Calculated properties

the gas-phase ion-pair formation e⁻ + MoO2Cl2(NHMe2) → MoO2Cl2⁻ + HNMe2⁺ + e⁻ was studied in PBE0-D3(BJ)//ωB97X-D3(BJ) (remark: not checked against measurements), where its thermochemical threshold energy at 0 K equals 6.36 eV.
Within CCSD(T)//ωB97X-D3(BJ), the gas-phase dissociative electron attachment e⁻ + SnCl2(AsH3) → SnCl(AsH3)⁻ (as loosely held pieces) + Cl (remark: not checked against measurements) is found to have a thermochemical threshold energy at 0 K of 2.66 eV.
the gas-phase DEA reaction IrO₂Br₂ + e⁻ → IrOBr₂ + O⁻ was studied in ωB97M-V//ωB97X-D3(BJ) (remark: not checked against measurements; unsure, as CCSD(T) disagrees), where its thermochemical threshold energy at 0 K equals 1.54 eV.
Within CCSD(T)//ωB97X-D3(BJ), the gas-phase dissociative ionization e⁻ + MoOCl(NMe2) → MoCl(NMe2)⁺ + O + 2 e⁻ (remark: not checked against measurements; some of this molecule's thresholds have a large triples correction; a ground state's spin is unsure) is found to have a thermochemical threshold energy at 0 K of 13.51 eV.
the gas-phase dissociative electron attachment e⁻ + MgCl(SMe) → MgCl⁻ + SMe was studied in ωB97M-V//ωB97X-D3(BJ) (remark: not checked against measurements), where its thermochemical threshold energy at 0 K equals 1.60 eV.
the dipolar dissociation (DD) channel e⁻ + AuCl(PF₃) → Cl⁻ + [Au(PF₃)]⁺ + e⁻ (gas phase) was studied in ωB97M-V//ωB97X-D3(BJ) (remark: not checked against measurements), where its thermochemical threshold energy at 0 K equals 8.06 eV.
Within PBE0-D3(BJ)//ωB97X-D3(BJ), the gas-phase dissociative ionization e⁻ + [InBr3]2 → InBr3⁺ + InBr3 + 2 e⁻ (remark: not checked against measurements) is found to have a thermochemical threshold energy at 0 K of 11.20 eV.
ion-pair production in the gas phase (e + SiCl₃(NH₂) → SiCl₃⁺ + NH₂⁻ + e) was studied in B2GP-PLYP-D3(BJ)//ωB97X-D3(BJ) (remark: not checked against measurements), where its thermochemical threshold energy at 0 K equals 11.80 eV.
Within PBE0-D3(BJ)//ωB97X-D3(BJ), the dipolar dissociation (DD) channel e⁻ + BH(PH₃) → H⁻ + [B(PH₃)]⁺ + e⁻ (gas phase) (remark: not checked against measurements) is found to have a thermochemical threshold energy at 0 K of 10.46 eV.
Within B2GP-PLYP-D3(BJ)//ωB97X-D3(BJ), the gas-phase ion-pair formation e⁻ + GaMe(SH) → Ga(SH)⁺ + CH3⁻ + e⁻ (remark: not checked against measurements) is found to have a thermochemical threshold energy at 0 K of 10.01 eV.
Within B2GP-PLYP-D3(BJ)//ωB97X-D3(BJ), the gas-phase electron-impact dissociative ionization e + IrCl(OH) → IrCl⁺ + OH + 2e (remark: not checked against measurements) is found to have a thermochemical threshold energy at 0 K of 12.89 eV.
Within PBE0-D3(BJ)//ωB97X-D3(BJ), the gas-phase dissociative ionization e⁻ + SrH2 → SrH + H⁺ + 2 e⁻ (remark: not checked against measurements) is found to have a thermochemical threshold energy at 0 K of 15.90 eV.
Within r2SCAN-D4//ωB97X-D3(BJ), the gas-phase dissociative ionization e⁻ + HfF4(OMe2) → HfF3(OMe2)⁺ + F + 2 e⁻ (remark: not checked against measurements) is found to have a thermochemical threshold energy at 0 K of 12.62 eV.
the gas-phase dissociative electron attachment e⁻ + SiBr2I → SiBr2⁻ + I was studied in CCSD(T)//ωB97X-D3(BJ) (remark: not checked against measurements), where its thermochemical threshold energy at 0 K equals -0.10 eV.
the gas-phase dissociative ionization e⁻ + Si2Me6 → SiMe2(SiMe3) + CH3⁺ + 2 e⁻ was studied in PBE0-D3(BJ)//ωB97X-D3(BJ) (remark: not checked against measurements), where its thermochemical threshold energy at 0 K equals 13.59 eV.
Within B2GP-PLYP-D3(BJ)//ωB97X-D3(BJ), the SFBr⁺ + F + 2e⁻ channel in electron ionization of gaseous SF₂Br (remark: not checked against measurements) is found to have a thermochemical threshold energy at 0 K of 11.47 eV.
Within r2SCAN-D4//ωB97X-D3(BJ), dissociative electron capture by gaseous CF₃CH=CHF to yield CF₃CHCF and H⁻ (parent molecule: (E)-1,3,3,3-tetrafluoropropene) (remark: not checked against measurements) is found to have a thermochemical threshold energy at 0 K of 3.93 eV.
Within r2SCAN-D4//ωB97X-D3(BJ), the gas-phase DEA reaction SiH₂(NSi₂H₆) + e⁻ → SiH(NSi₂H₆) + H⁻ (remark: not checked against measurements) is found to have a thermochemical threshold energy at 0 K of 1.87 eV.
the dipolar dissociation (DD) channel e⁻ + CF₂CFCF₂ → F⁻ + [CF₂CFCF]⁺ + e⁻ (gas phase) (parent molecule: pentafluoroallyl radical) was studied in ωB97M-V//ωB97X-D3(BJ) (remark: not checked against measurements), where its thermochemical threshold energy at 0 K equals 10.07 eV.
Within r2SCAN-D4//ωB97X-D3(BJ), the gas-phase dissociative ionization e⁻ + YCl2(NHMe) → YCl(NHMe) + Cl⁺ + 2 e⁻ (remark: not checked against measurements) is found to have a thermochemical threshold energy at 0 K of 18.43 eV.
gas-phase dissociative attachment (e + B(SH)₂ → SH⁻ + B(SH)) was studied in PBE0-D3(BJ)//ωB97X-D3(BJ) (remark: not checked against measurements), where its thermochemical threshold energy at 0 K equals 1.57 eV.
the gas-phase dissociative electron attachment e⁻ + Mg(OH)(OtBu) → Mg(OH) + OtBu⁻ was studied in PBE0-D3(BJ)//ωB97X-D3(BJ) (remark: not checked against measurements), where its thermochemical threshold energy at 0 K equals 2.20 eV.
the gas-phase dissociative ionization e⁻ + Mo(EtCp)(CO)2(NO) → Mo(EtCp)(CO)2⁺ (rearranged) + NO + 2 e⁻ was studied in ωB97M-V//ωB97X-D3(BJ) (remark: not checked against measurements; far from the other functionals; a ground state's spin is unsure), where its thermochemical threshold energy at 0 K equals 9.65 eV.
the gas-phase ion-pair formation e⁻ + WCp(NO) → WCp⁺ + NO⁻ + e⁻ was studied in ωB97M-V//ωB97X-D3(BJ) (remark: not checked against measurements; a ground state's spin is unsure; spin-contaminated), where its thermochemical threshold energy at 0 K equals 9.74 eV.
the gas-phase dissociative electron attachment e⁻ + CMe4 → tBu + CH3⁻ (parent molecule: neopentane) was studied in PBE0-D3(BJ)//ωB97X-D3(BJ) (remark: not checked against measurements), where its thermochemical threshold energy at 0 K equals 3.54 eV.
the gas-phase dissociative ionization e⁻ + SiH2(OiPr) → SiH2 + OiPr⁺ (rearranged) + 2 e⁻ was studied in PBE0-D3(BJ)//ωB97X-D3(BJ) (remark: not checked against measurements), where its thermochemical threshold energy at 0 K equals 9.46 eV.
Within PBE0-D3(BJ)//ωB97X-D3(BJ), the gas-phase reaction e + Ge(O)H₂ → Ge(O)H + H⁺ + 2e (remark: not checked against measurements) is found to have a thermochemical threshold energy at 0 K of 16.41 eV.
Within r2SCAN-D4//ωB97X-D3(BJ), the gas-phase dissociative ionization e⁻ + NMe2Pr → (CH3)2NCHCH2CH3⁺ + H + 2 e⁻ (parent molecule: N,N-dimethylpropylamine) is found to have a thermochemical threshold energy at 0 K of 8.82 eV.
the gas-phase dissociative ionization e⁻ + Hf(iPr)(OMe)3 → Hf(OMe)3 + iPr⁺ + 2 e⁻ was studied in ωB97M-V//ωB97X-D3(BJ) (remark: not checked against measurements), where its thermochemical threshold energy at 0 K equals 10.24 eV.
the gas-phase dissociative ionization e⁻ + C6F12O → i-C3F7 + CF3CF2CO⁺ + 2 e⁻ (parent molecule: perfluoro(2-methyl-3-pentanone)) was studied in B2GP-PLYP-D3(BJ)//ωB97X-D3(BJ) (remark: this method's mean absolute error is over its lab check's limit), where its thermochemical threshold energy at 0 K equals 11.67 eV.
Within B2GP-PLYP-D3(BJ)//ωB97X-D3(BJ), the gas-phase dissociative electron attachment e⁻ + IrMe(CO)2 → Ir(CO)2⁻ + CH3 (remark: not checked against measurements) is found to have a thermochemical threshold energy at 0 K of 0.02 eV.
Within B2GP-PLYP-D3(BJ)//ωB97X-D3(BJ), dissociative electron attachment to gas-phase ZnH(SiH₃) producing ZnH⁻ and SiH₃ (remark: not checked against measurements) is found to have a thermochemical threshold energy at 0 K of 2.17 eV.